First-principles data

| compound | symmetry | case | theory | remark | result | lab value |
|---|---|---|---|---|---|---|
| Hg2SeTe4Zn3 | #160 | - | Stillinger-Weber (force field) | - | G_Hill 18.71 GPa; E_VRH 49.90 GPa; single-crystal elastic constant C11 77.01 GPa; single-crystal elastic constant C12 37.66 GPa; single-crystal elastic constant C13 35.39 GPa; single-crystal elastic constant C33 79.69 GPa | - |
| NaLi2AgI4 (sodium lithium silver iodide) | #121 | (100) facet, film thickness 13.2 Å | DFT (PBEsol) | - | γ_surf 0.30 J/m^2 | - |
| Ti-Ir-In compound Ti3Ir4In | #123 | Pb_In, 1 out of 4 | DFT-LDA | doubtful: it includes the strain energy of another functional's geometry | substitution energy E_sub 1.44 eV | - |
| Ag2MnSnS4 (silver manganese tin sulfide) | #82 | - | revPBE0 | - | computed largest gap near E_F 2.645 eV; computed HOMO-LUMO gap 2.645 eV; maximum spin magnetic moment on a single atom 4.500 μB | Ag2MnSnS4 (monoclinic): band gap 2.0 eV |